{"formula": "Pr7UN8", "sg": "Fm-3m", "xc": "r²SCAN+rVV10", "density [g/cm³]": 8.15, "energy above competing phases [meV/atom]": 23, "states at Fermi level [per eV per atom]": 0.28}
{"formula": "HgNb2O6", "sg": "Pbcn", "xc": "r2SCAN meta-GGA", "density [g/cm³]": 6.95, "energy above competing phases [meV/atom]": 5, "cohesive energy [eV/atom]": 5.72}
{"formula": "MnNi3Ga", "sg": "Amm2", "xc": "r2SCAN meta-GGA", "density [g/cm³]": 8.60, "energy above competing phases [meV/atom]": 22, "cohesive energy [eV/atom]": 4.31, "states at Fermi level [per eV per atom]": 0.35}
{"formula": "ZrCu2Si2", "sg": "I4/mmm", "xc": "r2SCAN meta-GGA", "density [g/cm³]": 6.40, "energy above competing phases [meV/atom]": -16, "cohesive energy [eV/atom]": 5.06, "states at Fermi level [per eV per atom]": 0.20}
{"formula": "tetragonal BaWO4", "xc": "r²SCAN+rVV10", "density [g/cm³]": 6.44, "energy above competing phases [meV/atom]": -64, "cohesive energy [eV/atom]": 6.55, "experiment": "density = 6.4 g/cm³ (tetragonal)"}
{"formula": "metanatrolite (Na2Al2Si3O10)", "sg": "C2", "xc": "r2SCAN meta-GGA", "density [g/cm³]": 2.69, "energy above competing phases [meV/atom]": 45, "cohesive energy [eV/atom]": 5.99}
{"formula": "CaAl3", "sg": "P63/mmc", "xc": "r2SCAN meta-GGA", "density [g/cm³]": 2.39, "energy above competing phases [meV/atom]": 73, "cohesive energy [eV/atom]": 3.41, "states at Fermi level [per eV per atom]": 0.50}
{"formula": "LaS3", "sg": "Cmcm", "xc": "r²SCAN+D4", "density [g/cm³]": 4.41, "energy above competing phases [meV/atom]": 312, "states at Fermi level [per eV per atom]": 0.18}
{"formula": "Li8Pb3", "sg": "R-3m", "xc": "r2SCAN meta-GGA", "density [g/cm³]": 5.41, "energy above competing phases [meV/atom]": -2, "cohesive energy [eV/atom]": 2.31, "states at Fermi level [per eV per atom]": 0.19}
{"formula": "Nb2IrAl3", "sg": "P63/mmc", "xc": "r2SCAN meta-GGA", "density [g/cm³]": 8.22, "energy above competing phases [meV/atom]": -38, "cohesive energy [eV/atom]": 5.83, "states at Fermi level [per eV per atom]": 0.52}
{"formula": "Ba2BiInS5", "sg": "Cmc21", "xc": "r²SCAN+rVV10", "density [g/cm³]": 5.15, "energy above competing phases [meV/atom]": -21, "cohesive energy [eV/atom]": 4.30, "experiment": "density = 5.118 g/cm³ (single crystal, 293 K, X-ray density, single-crystal X-ray diffraction)"}
{"formula": "BaZrTeO6", "sg": "P312", "xc": "r2SCAN meta-GGA", "density [g/cm³]": 5.14, "energy above competing phases [meV/atom]": 14, "cohesive energy [eV/atom]": 5.54}